Simulation summary

Crystal; Symmetry; System; Functional; Result
MgHf2Pt4Zn; R-3m; -1.2% uniaxial strain along [0001]; PBEsol; "D(E) averaged from about 0.2 eV below to about 0.2 eV above EF 0.480 states/eV per atom; E_strain 1.400 meV atom⁻¹; stress along the uniaxial loading direction (positive for tension) -2.396 GPa"
Hf3TiCr2Si4; Amm2; -; HSEsol+SOC; D(E) averaged from about 0.2 eV below to about 0.2 eV above EF 0.245 states/eV per atom
ScNb4Fe5; P4/mmm; -; PBEsol; "D(E) averaged from about 0.2 eV below to about 0.2 eV above EF 0.825 states/eV per atom; near-EF spin polarization 62.31 %; maximum atom-resolved spin moment 1.175 Bohr magnetons; magnetocrystalline anisotropy energy (positive for an easy axis) 0.000 meV atom⁻¹; MAE density (easy axis if positive) 0.001 MJ/m³; mL (most magnetic element) 0.016 Bohr magnetons"
Zr2NiSbP; P6_3/mmc; +2.4% (0001) biaxial strain; PBEsol; "D(E) averaged from about 0.2 eV below to about 0.2 eV above EF 0.452 states/eV per atom; E_strain 9.711 meV atom⁻¹; mean in-plane normal stress in the tension-positive convention 3.898 GPa"
RhNiZnGa; F-43m; +3.6% (110) biaxial strain; r2SCAN; "D(E) averaged from about 0.2 eV below to about 0.2 eV above EF 0.420 states/eV per atom; average electron speed at the Fermi level 5.206 10⁵ m/s; E_strain 23.62 meV atom⁻¹; mean in-plane normal stress in the tension-positive convention 7.825 GPa"
In2AlAs2Sb; P-3m1; on the lattice of In2AlP2Sb; PBEsol; D(E) averaged from about 0.2 eV below to about 0.2 eV above EF 0.423 states/eV per atom
Mo4Ru3Co; I4/mmm; -; PBEsol; D(E) averaged from about 0.2 eV below to about 0.2 eV above EF 1.015 states/eV per atom
Np (neptunium); P4/nmm; +2% (001) biaxial strain; AM05; "D(E) averaged from about 0.2 eV below to about 0.2 eV above EF 2.487 states/eV per atom; average electron speed at the Fermi level 1.876 10⁵ m/s"